Calculated properties

tetragonal HfTiPd2Ge4 (P4mm), on the lattice of HfTiNi2Ge4; DFT-PBEsol; C33: 272.9 GPa; C44: 98.61 GPa; Hill-averaged Poisson ratio: 0.302; v_L (polycrystal): 5.479 km/s; S-wave velocity of the polycrystalline material: 2.919 km/s; Θ_D (elastic): 395.1 K
LiNaPb2Cl6 (R3), R3 order with 12% unlike pairs; DFT-PBEsol; volume: 27.0 Å³/atom
In2Al4As5Sb (P3m1), on the lattice of In2Al4P5Sb; M06-SX; theoretical band gap: 1.17 eV
rhombohedral BaGdS2 (R-3m), -2.4% biaxial strain in the (0001) plane; DFT (r2SCAN); net magnetic moment μ: 1.77 μ_B/atom
monoclinic Cd5HgS3Te3 (Cm); Stillinger-Weber (force field); volume: 29.1 Å³/atom
orthorhombic Al5N2PAs2 (Imm2); PET-MAD-S 1.6 (machine-learned potential); K_0: 104 GPa
tetragonal CoPd4Ni2Au (P4mm); DFT (r2SCAN); volume: 13.8 Å³/atom
BaZn2Bi2 (I4/mmm), +1.5% uniaxial strain along [110]; hybrid DFT (HSE06); density of states within about 0.2 eV of the Fermi energy: 0.212 states/eV per atom
triclinic C28H12F4N4O2S2 (P-1), at 1 GPa; r2SCAN+D3(BJ) (remark: doubtful: the cell isn't fully relaxed); direction-averaged hole mass m_h (harmonic mean): 1.272 m_e
trigonal Ga5Al3Se5S3 (P3m1), at 1.5 GPa; r2SCAN+D3(BJ); direction-averaged hole mass m_h (harmonic mean): 0.488 m_e
orthorhombic Sr3As2 (Fdd2); DFT (r2SCAN); K_0: 30 GPa
tetragonal Ti4FePd3 (P4/mmm); TM (remark: doubtful: it includes the strain energy of another functional's geometry); E_f: -0.46 eV atom⁻¹